Within DFT (r2SCAN), Ti₂V₂C₃ (C2/m) is found to have a ħω_p of 3.11 eV, a r.m.s. Fermi speed of 3.31 ×10⁵ m/s, a ρ0 × λ of 17.9 ×10⁻¹⁶ Ω m², a lowest Drude plasma frequency of 2.64 eV, a plasma frequency along the direction where it is highest of 3.66 eV and a ρ × λ (best axis) of 13.1 ×10⁻¹⁶ Ω m².
Within DFT (r2SCAN), Sc4InAl3 (Pmma) is found to have a ħω_p of 2.62 eV, a r.m.s. Fermi speed of 3.48 ×10⁵ m/s, a ρ0 × λ of 26.9 ×10⁻¹⁶ Ω m², a lowest Drude plasma frequency of 2.39 eV, a plasma frequency along the direction where it is highest of 2.87 eV and a ρ × λ (best axis) of 25.0 ×10⁻¹⁶ Ω m².